reaction SiOCH(CH3)2* → CH3CH(CH3)O* + Si* on Si-terminated C54-TiSi2(111) by harmonic transition-state theory on optB88-vdW//rev-vdW-DF2 (remark: the same calculation in rev-vdW-DF2 missed its lab check on barriers; the surface itself rearranges) => log10 of the reverse rate constant in s⁻¹ at 300 °C, per site at unit coverages 4.6
dissociation of adsorbed NH into adsorbed H and N on Rh(111) with 4.0 preadsorbed C atoms per nm², 1.01 nm² surface supercell by harmonic transition-state theory on r2SCAN+rVV10//rev-vdW-DF2 (remark: the same calculation in rev-vdW-DF2 missed its lab check on clean surfaces' barriers; the slab's lower magnetic state isn't used) => log10 of the reverse rate constant in s⁻¹ at 300 °C, per site at unit coverages 5.3
scission of surface-bound CNH₂ into surface-bound NH₂ and a carbon adatom on the Al termination of Al₃Ti(110) by harmonic transition-state theory on RPBE//rev-vdW-DF2 (remark: a lower minimum than the products' lies just after the saddle) => log10 of the reverse rate constant in s⁻¹ at 300 °C, per site at unit coverages 0.2
the reaction Ir(C2H4)Cl2* → IrCl2* + C2H4* on Ir(111) by harmonic transition-state theory on rev-vdW-DF2 (remark: this method missed its lab check on barriers; a bond is so stretched that an adsorbate may be little more than its pieces) => log10 of the reverse rate constant in s⁻¹ at 300 °C, per site at unit coverages 6.5
the reaction SiH2I2* → SiHI2* + H* on Si-terminated NbSi2(10-12) by harmonic transition-state theory on rev-vdW-DF2 (remark: this method missed its lab check on barriers; it probably has a faster way to split; no saddle, as the path falls straight to the products; further bonds break past the saddle) => log10 of the reverse rate constant in s⁻¹ at 300 °C, per site at unit coverages 10.2, common logarithm of the reaction probability per molecule striking the surface from the gas at 300 °C 0.0
reaction MoCp(CO)2* → Mo(CO)2* + (Cp)* on Mo(110) precovered with 11.4 O per nm², 1.75 nm² surface supercell by harmonic transition-state theory on r2SCAN+rVV10//rev-vdW-DF2 (remark: the same calculation in rev-vdW-DF2 missed its lab check on clean surfaces' barriers; the layer rearranges into a higher form than its reference, and a lower one may exist; the layer has a lower arrangement that the search missed; the barrier may be far too high, as the path may not begin at the reactant's lowest pose) => log10 of the reverse rate constant in s⁻¹ at 300 °C, per site at unit coverages -7.7
the reaction TiF4* + AlH2* → AlH2F* + TiF3* on Al-terminated γ-TiAl(110) by harmonic transition-state theory on RPBE//rev-vdW-DF2 (remark: a bond is so stretched that an adsorbate may be little more than its pieces; may include the slab's own magnetism) => log10 of the reverse rate constant in s⁻¹ at 300 °C, per site at unit coverages 9.9
reaction TaCp(CO)* → Ta(Cp)* + CO* on Si-terminated TaSi2(10-12) by harmonic transition-state theory on r2SCAN+rVV10//rev-vdW-DF2 (remark: the same calculation in rev-vdW-DF2 missed its lab check on barriers) => log10 of the reverse rate constant in s⁻¹ at 300 °C, per site at unit coverages 6.1